Compound, Case, Method, Remark, ²⁹Si isotropic hyperfine coupling constant [MHz], Axial spin-dipolar term b of the ²⁹Si A-tensor (A∥ = a_iso + 2b) [MHz]
4H-carborundum, "(Be_Si + Fᵢ) complex, 4H polytype, charge 0, spin 1/2, on the hexagonal site of Si, about Cs symmetry, nucleus: Si with 4 C at 1.85 to 1.91 Å, 1.85 Å from the atom with the most spin, mean of 2 alike", DD-PBE0 on HSE06 geometries, the isotropic part lacks core polarization, 27.2, 0.42
elemental silicon-I, "W_Si center, charge -1, spin 1/2, about D2d symmetry, nucleus: Si with 4 Si at 2.36 Å, 6.66 Å from the atom with the most spin, mean of 8 alike", HSE, the isotropic part lacks core polarization, 1.60, 0.04
beta-trisilicon tetranitride, "(Si_N + Si_N) complex, charge -1, spin 1/2, on the N site with 3 Si at a mean 1.73 Å and the N site with 3 Si at a mean 1.73 Å, about C1 symmetry, nucleus: Si with 4 N at 1.73 to 1.74 Å, 5.29 Å from the atom with the most spin", DD-PBE0 on HSE06 geometries, this charge is never the stable one; the isotropic part lacks core polarization, -32.0, -1.72
hafnon (hafnium(IV) silicate), "(Si_Hf + Ti_Hf) complex, charge -1, spin 1/2, about Cs symmetry, nucleus: Si with 4 O at 1.63 to 1.65 Å, 3.12 Å from the atom with the most spin", HSE, the isotropic part lacks core polarization, -5.62, -0.62